First-principles data

Calculations on NdZnSbO (P4/nmm) with r2SCAN meta-GGA yield a cell volume per atom of 21 Å^3/atom.
Calculations on CdMnTe2 (No. 160) with r2SCAN+rVV10 yield a cell volume per atom of 33 Å^3/atom.